GGA-PBEsol predicts that the (100) face of Co1 Hf1 Ni1 Si2 (space group I-4m2) (7.4 Å film) has an electronic density of states near the Fermi level (within about 0.2 eV) of 0.739 states/eV per atom.

LDA predicts that NiAs-type SnCu (space group P63/mmc) has an electronic density of states near the Fermi level (within about 0.2 eV) of 0.326 states/eV per atom and a Fermi velocity averaged over the Fermi surface of 11.76 10⁵ m/s.

GGA-PBEsol gives a (001)-oriented slab of Ag1 Cu1 (about 9 Å thick, with Ni for the outermost Ag) (remark: doubtful: the average over energy may be far from the value at the Fermi level itself, and can even change the other way) an electronic density of states near the Fermi level (within about 0.2 eV) of 0.907 states/eV per atom.

LDA gives the (0001) face of Al3 Lu1 (space group P6<sub>3</sub>/mmc) (9.2 Å film) an electronic density of states near the Fermi level (within about 0.2 eV) of 0.689 states/eV per atom.

GGA-PBEsol gives the (001) face of C1 N2 Zr3 (space group I4/mmm) (13.8 Å film) an electronic density of states near the Fermi level (within about 0.2 eV) of 0.265 states/eV per atom.

rev-vdW-DF2 gives a nanosheet of Cl4 Cu1 Fe1 (space group C2/m) (1 layer) an electronic density of states near the Fermi level (within about 0.2 eV) of 0.603 states/eV per atom, an electron spin polarization in an energy window around E<sub>F</sub> of -94.92 % and a largest local magnetic moment (spin contribution) of 3.668 μB.

LDA predicts that a (101)-oriented slab of Pd1 Zn1 (about 9 Å thick) has an electronic density of states near the Fermi level (within about 0.2 eV) of 0.317 states/eV per atom.

optB88-vdW gives the (11-20) face of ordered Zr<sub>0.5</sub>Ti<sub>0.5</sub>N (space group R-3m) (7.8 Å film) (remark: doubtful) an electronic density of states near the Fermi level (within about 0.2 eV) of 0.490 states/eV per atom.

GGA-PBEsol predicts that a (11-20) film of CaSi2 (about 8 Å thick, with Cd for the outermost Ca) (remark: doubtful) has an electronic density of states near the Fermi level (within about 0.2 eV) of 0.261 states/eV per atom.

vdW-DF-cx gives the (010) face of C2 La1 Ni1 (space group Amm2) (4.6 Å film) an electronic density of states near the Fermi level (within about 0.2 eV) of 0.755 states/eV per atom.

GGA-PBE predicts that the (10-10) face of Ni1 Ru1 (space group R-3m) (5.3 Å film) has an electronic density of states near the Fermi level (within about 0.2 eV) of 2.007 states/eV per atom.

GGA-PBE gives ordered Sn<sub>0.25</sub>Si<sub>0.25</sub>Ge<sub>0.5</sub> (space group P3m1) an electronic density of states near the Fermi level (within about 0.2 eV) of 0.080 states/eV per atom.

GGA-PBE predicts that the (110) surface of HfTiGe2Si2 (space group F222) (4.4 Å film) has an electronic density of states near the Fermi level (within about 0.2 eV) of 0.589 states/eV per atom.

GGA-PBEsol predicts that a (110)-oriented slab of Au1 Pb1 Y1 (about 10 Å thick, with Cd for the outermost Au) has an electronic density of states near the Fermi level (within about 0.2 eV) of 0.671 states/eV per atom.

GGA-PBE gives a (100)-oriented slab of Au2 Y3 (about 8 Å thick, with Cu for the outermost Au) an electronic density of states near the Fermi level (within about 0.2 eV) of 1.277 states/eV per atom.

GGA-PBE predicts that the (11-20) face of Al3 Cu1 Ti1 (space group P3m1) (6.2 Å film) has an electronic density of states near the Fermi level (within about 0.2 eV) of 0.769 states/eV per atom.

GGA-PBE gives YGa3 (space group P63/mmc) (remark: doubtful) an electronic density of states near the Fermi level (within about 0.2 eV) of 0.236 states/eV per atom.

LDA gives Al2Cu (space group C2/m) an electronic density of states near the Fermi level (within about 0.2 eV) of 0.288 states/eV per atom.

r²SCAN gives a (111) film of Nb (about 8 Å thick, with Ta for the outermost Nb) an electronic density of states near the Fermi level (within about 0.2 eV) of 1.218 states/eV per atom.

PBEsol+D3(BJ) predicts that Au (space group Fm-3m) has an electronic density of states near the Fermi level (within about 0.2 eV) of 0.282 states/eV per atom and a Fermi velocity averaged over the Fermi surface of 13.43 10⁵ m/s.

WC predicts that a (110) film of CoSi (about 10 Å thick, with Ir for the outermost Co) has an electronic density of states near the Fermi level (within about 0.2 eV) of 0.478 states/eV per atom, an electron spin polarization in an energy window around E<sub>F</sub> of 7.03 % and a largest local magnetic moment (spin contribution) of 0.633 μB.

GGA-PBE gives the (11-20) face of WC-type NbN (4.4 Å film) an electronic density of states near the Fermi level (within about 0.2 eV) of 0.857 states/eV per atom.

GGA-PBEsol predicts that the (100) face of Fe2 Ni1 (space group C2/m) (12.3 Å film) has an electronic density of states near the Fermi level (within about 0.2 eV) of 0.962 states/eV per atom, an electron spin polarization in an energy window around E<sub>F</sub> of -33.29 % and a largest local magnetic moment (spin contribution) of 2.764 μB.

LDA gives TaSnSe4 (space group P2/m) an electronic density of states near the Fermi level (within about 0.2 eV) of 0.403 states/eV per atom.